First-principles data

Q: What does a learned potential, on a structure that the potential relaxed and DFT didn't give for ZrSi6 (Fmmm)?
A: The MLIP-relaxed volume (no DFT relaxation) is 16.71 A^3/atom, the E_f (MLIP energy and geometry, not DFT-relaxed) is 0.155 eV/atom and the MLIP energy above competing phases (MLIP-relaxed structure, no DFT relaxation) is 438 meV per atom.

Q: What does a learned potential, on a structure that the potential relaxed and DFT didn't give for LuRuH6 (F-43m)?
A: The MLIP-relaxed volume (no DFT relaxation) is 9.49 A^3/atom, the E_f (MLIP energy and geometry, not DFT-relaxed) is -0.129 eV/atom and the MLIP energy above competing phases (MLIP-relaxed structure, no DFT relaxation) is 222 meV per atom.

Q: What does a learned potential, on a structure that the potential relaxed and DFT didn't give for Al2FeSi (Cmcm)?
A: The MLIP-relaxed volume (no DFT relaxation) is 13.49 A^3/atom, the E_f (MLIP energy and geometry, not DFT-relaxed) is -0.125 eV/atom and the MLIP energy above competing phases (MLIP-relaxed structure, no DFT relaxation) is 156 meV per atom.

Q: What does a learned potential, on a structure that the potential relaxed and DFT didn't give for Fe3LaO6 (Iba2)?
A: The MLIP-relaxed volume (no DFT relaxation) is 11.91 A^3/atom, the E_f (MLIP energy and geometry, not DFT-relaxed) is -2.181 eV/atom and the MLIP energy above competing phases (MLIP-relaxed structure, no DFT relaxation) is 133 meV per atom.

Q: What does a learned potential, on a structure that the potential relaxed and DFT didn't give for Ta7Al6 (R-3m)?
A: The MLIP-relaxed volume (no DFT relaxation) is 16.45 A^3/atom, the E_f (MLIP energy and geometry, not DFT-relaxed) is -0.226 eV/atom and the MLIP energy above competing phases (MLIP-relaxed structure, no DFT relaxation) is 67 meV per atom.

Q: What does a learned potential, on a structure that the potential relaxed and DFT didn't give for Co5V7H10 (P4/mmm)?
A: The MLIP-relaxed volume (no DFT relaxation) is 7.91 A^3/atom, the E_f (MLIP energy and geometry, not DFT-relaxed) is -0.113 eV/atom and the MLIP energy above competing phases (MLIP-relaxed structure, no DFT relaxation) is 76 meV per atom.

Task: estimate the a learned potential, on a structure that the potential relaxed and DFT didn't result for Mn5SiB4 (Pnma).
Answer: MLIP-relaxed volume (no DFT relaxation) 9.13 A^3/atom, E_f (MLIP energy and geometry, not DFT-relaxed) -0.304 eV/atom and MLIP energy above competing phases (MLIP-relaxed structure, no DFT relaxation) 113 meV per atom

Task: estimate the a learned potential, on a structure that the potential relaxed and DFT didn't result for Al5Mn2Mg6 (C2/m).
Answer: MLIP-relaxed volume (no DFT relaxation) 17.97 A^3/atom, E_f (MLIP energy and geometry, not DFT-relaxed) -0.078 eV/atom and MLIP energy above competing phases (MLIP-relaxed structure, no DFT relaxation) 53 meV per atom